First-principles data

MgY<sub>2</sub>SnO<sub>6</sub> [P-6m2, No. 187] was studied in SG4, where its V/N equals 13 Å³ per atom.
Within DFT-r2SCAN, Ga<sub>2</sub>Sb<sub>2</sub>NP<sub>3</sub> [P3m1, No. 156] is found to have a V/N of 22 Å³ per atom.
Within DFT-PBEsol, Hf<sub>2</sub>Ti<sub>2</sub>In [Pmmm, No. 47] (ε<sub>biax</sub> = +1% in the (001) plane) is found to have a V/N of 20 Å³ per atom.
La<sub>2</sub>NiSb [Pnma, No. 62] (+2% axial strain in the [001] direction) was studied in DFT-PBEsol, where its V/N equals 27 Å³ per atom.
Within DFT-r2SCAN, KUF6 [R-3] is found to have a V/N of 16 Å³ per atom.
Within HSE06+D3, C<sub>2</sub>H<sub>7</sub>N<sub>3</sub>S<sub>2</sub> [P-1, No. 2] is found to have a V/N of 10 Å³ per atom.
Ta<sub>4</sub>Mo [R-3m, No. 166] was studied in WC, where its V/N equals 17 Å³ per atom.
Al<sub>3</sub>N<sub>2</sub>P [Cmc2<sub>1</sub>, No. 36] was studied in DFT-r2SCAN, where its V/N equals 13 Å³ per atom.